Simulation summary

Formula	Method	Remark	Allen-Feldman thermal conductivity at 300 K [W/(m K)]	Thermal diffusivity at 300 K [mm²/s]
a-Se0.6Ge0.19In0.16As0.05	r2SCAN+rVV10	a learned potential made the glass; this method failed its lab check; its conductivities tend to be low	0.176	0.127
a-Al0.57Si0.23Mg0.2O1.52	r2SCAN+rVV10	a learned potential made the glass; this method failed its lab check; its conductivities tend to be low	1.27	0.554